Simulation summary

wurtzite ZnO (P63mc) / DFT-r2SCAN / electronic permittivity by r2SCAN 4.37; vs observed: electronic permittivity = 3.75 (wurtzite)